Computed values

1. Al(CH3)3 adsorbed on the (111) surface of rhodium precovered with 1.3 hfac per nm², 1.57 nm² cell, hfac: hexafluoroacetylacetonate: rev-vdW-DF2 (remark: an adsorbed state may be short-lived) shortest Al–Rh bond length between adsorbate and surface 2.47 angstrom, shortest C–Rh bond length between adsorbate and surface 2.15 angstrom, longest intra-adsorbate Al-C bond length 2.34 angstrom
2. adsorbed Al(CH3) on RhAl(110) (mixed Al/Rh termination, Cl precoverage 4.0 nm⁻²), 1.01 nm² cell: rev-vdW-DF2 shortest Al–Rh bond length between adsorbate and surface 2.55 angstrom, shortest adsorbate-surface Al-Al bond length 2.85 angstrom, d_Al–C of the adsorbed species 1.96 angstrom, d_C–H of the adsorbed species 1.10 angstrom